| Formula | Case | Theory | Remark | Interaction energy at a separation of 0.15 Å [eV] | Interaction energy at a separation of 0.2 Å [eV] | Interaction energy at a separation of 0.25 Å [eV] | Interaction energy at a separation of 0.3 Å [eV] | Interaction energy at a separation of 0.35 Å [eV] | Interaction energy at a separation of 0.4 Å [eV] |
|---|---|---|---|---|---|---|---|---|---|
| S + S system (two neutral atoms in free space) | lowest state found, E(AB) − E(A) − E(B) | scalar-relativistic ωB97M-V | not checked against measurements | 9260.5 | 5342.3 | 3358.6 | 2280.2 | 1658.6 | 1204.9 |